Computed values

Compound & Case & Method & Remark & Initial-state O 1s binding energy relative to the average for oxygen in the defect-free film [eV] & Initial-state contribution to the O 1s binding energy shift, referenced to the same atom with no defect present [eV] \\
\hline
amorphous InGaZnO$_4$ with a low mass density of 5.24 g cm⁻³ & O atom (bonded to 1 In and 2 Ga; 3.04 Å from the defect) at interstitial H (charge -1; as a hydroxyl; nearest metals Ga at 2.5 Å, Zn at 2.5 Å, In at 2.7 Å, Zn at 3.0 Å and In at 3.1 Å) & r2SCAN & not checked against measurements; a learned potential made the glass; it may ionize in a larger cell; metals trap two of the electrons, and in HSE06 such forms are almost never as stable as charge +1; includes a lasting rearrangement of the glass; without the cell's charged background, about 0.2 eV higher per unit of positive charge; with the core hole its sign may differ & 0.04 & -0.30 \\